Computed values

Formula & System & Method & Remark & Segregation energy at the most favorable site relative to the corresponding bulk MoSi₂ site, negative if segregating [eV] \\
\hline
Mo-site W in the (112)[11̄0] symmetric tilt GB of MoSi₂ (C11b) & solute coverage 1.22 atoms/nm² & r²SCAN & not checked against measurements; the solute's site lies off the boundary plane & -0.02 \\